Simulation summary

With r2SCAN ΔSCF on r2SCAN+rVV10 geometries, we obtain for a Br atom (bonded to H, and to Ir of the surface) of intact adsorbed HBr on uncovered (111) face of iridium (surface coverage 0.98 nm⁻²) (remark: at best metastable, as a reacted form is lower) a binding energy of the Br 3d5/2 photoemission line (zero at the Fermi level, calibrated using one measured line) of 70.47 eV.
With PBEsol ΔSCF on r2SCAN+rVV10 geometries, we obtain for a Br atom (bonded to Si of the surface; one of 2 alike) of reacted Br2 (split into 2 × Br (on Si)) on hydrogen-passivated Si(100)-2×1 surface with a single H on every dimer atom (surface coverage 0.85 nm⁻²) (remark: its lab check passed, but had no case like this; other products may be lower) an E_B(Br 3d5/2) (adsorbate-free surface E_vac = 0, calibrated to one experimental line) of 74.04 eV.
With PBEsol ΔSCF on r2SCAN+rVV10 geometries, we obtain for a Br atom (bonded to Zr; one of 4 alike) of intact adsorbed ZrBr4 on α-cristobalite SiO₂(101) surface with 4.9 single silanol groups per nm² (surface coverage 0.61 nm⁻²) (remark: its lab check passed, but had no case like this) an E_B(Br 3d5/2) (adsorbate-free surface E_vac = 0, calibrated to one experimental line) of 74.63 eV.
Calculations on a Br atom (bonded to Al, and to 2 Cu of the surface) of intact adsorbed AlBr3 on uncovered (111) face of copper (surface coverage 1.14 nm⁻²) with RPBE ΔSCF on r2SCAN+rVV10 geometries (remark: its lab check passed, but had no case like this) yield a binding energy of the Br 3d5/2 photoemission line (zero at the Fermi level, calibrated using one measured line) of 69.06 eV.
Calculations on a Br atom (bonded to Si of the surface) of reacted HBr (split into Br (on Si) and H (on Si)) on bare (010) surface of NiSi (space group Pnma, b < a and b < c) (surface coverage 0.89 nm⁻²) with r2SCAN ΔSCF on r2SCAN+rVV10 geometries (remark: its lab check passed, but had no case like this; the thin slab distorts; the surface is metastable, as it has a lower form; other products may be lower) yield a binding energy of the Br 3d5/2 photoemission line (zero at the Fermi level, calibrated using one measured line) of 68.82 eV.
Calculations on a Br atom (bonded to 2 Ru of the surface; one of 2 alike) of reacted Br2 (split into 2 × Br (on Ru)) on clean RuAl(110) slab (surface coverage 1.00 nm⁻²) with RPBE ΔSCF on r2SCAN+rVV10 geometries (remark: its lab check passed, but had no case like this; other products may be lower) yield a binding energy of the Br 3d5/2 photoemission line (zero at the Fermi level, calibrated using one measured line) of 69.09 eV.
Calculations on a Br atom (bonded to 3 Ru of the surface) of reacted HBr (split into Br (on Ru) and H (on Ru)) on Ru(0001), with a quarter layer of O in hcp hollows (2×2) (coverage 0.99 per nm²) with PBEsol ΔSCF on r2SCAN+rVV10 geometries (remark: other products may be lower) yield a binding energy of the Br 3d5/2 photoemission line (zero at the Fermi level, calibrated using one measured line) of 69.21 eV.
Calculations on a Br atom (bonded to Hf; accepting an H bond from O; one of 3 alike) of intact adsorbed HfBr4 on amorphous HfO2 with 6.7 OH per nm² (coverage 0.84 per nm²) with r2SCAN ΔSCF on r2SCAN+rVV10 geometries (remark: its lab check passed, but had no case like this; one small patch, and a learned potential made the glass) yield an E_B(Br 3d5/2) (adsorbate-free surface E_vac = 0, calibrated to one experimental line) of 73.22 eV.